{"formula": "Cd₄HgSeTe₄", "sg": "Imm2", "xc": "HSE06", "bulk modulus B [GPa]": 41}
{"formula": "CoPd2Ni5", "sg": "R3m", "xc": "EAM (force field)", "bulk modulus B [GPa]": 156}
{"formula": "BeHg3TeS3", "sg": "Amm2", "xc": "PET-OMat-S (machine-learned potential)", "bulk modulus B [GPa]": 48}
{"formula": "LaCN₂Cl", "sg": "P2₁/m", "xc": "optPBE-vdW", "bulk modulus B [GPa]": 77}
{"formula": "RuRh₂Pt", "sg": "I4̄m2", "xc": "PBEsol", "bulk modulus B [GPa]": 309}
{"formula": "CuSn₂GaO₄", "sg": "C2/m", "xc": "PBEsol", "bulk modulus B [GPa]": 70}
{"formula": "Ag4Sn", "sg": "I4/m", "xc": "PET-MAD-S 1.6 (machine-learned potential)", "bulk modulus B [GPa]": 76}
{"formula": "SrCa₃Ag₃Pd", "sg": "Pmm2", "xc": "MACE-MPA-0 (machine-learned potential)", "bulk modulus B [GPa]": 33}
{"formula": "Mn4Co8ZnIn3", "sg": "Pm-3m", "xc": "PBEsol", "bulk modulus B [GPa]": 187}
{"formula": "LaY₂Lu₃N₆", "sg": "C2/m", "xc": "PET-MAD-S 1.6 (machine-learned potential)", "bulk modulus B [GPa]": 149}
{"formula": "Zn₂Cd₄S₅Se", "sg": "P1", "xc": "PBEsol", "bulk modulus B [GPa]": 64}
{"formula": "BaZrNb2O8", "sg": "P-3m1", "xc": "PBEsol", "bulk modulus B [GPa]": 65}
{"formula": "BaMg2Bi2", "sg": "I4/mmm", "xc": "PET-OMAD-S (machine-learned potential)", "bulk modulus B [GPa]": 32}
{"formula": "CrPt₂Al", "sg": "P4/mmm", "xc": "MACE-MPA-0 (machine-learned potential)", "bulk modulus B [GPa]": 204}
{"formula": "Mg₃PdAl₃Ge₂", "sg": "P6̄2m", "xc": "HSE06", "bulk modulus B [GPa]": 82}
{"formula": "LiRuO₃", "sg": "C2/m", "xc": "PBEsol", "bulk modulus B [GPa]": 100}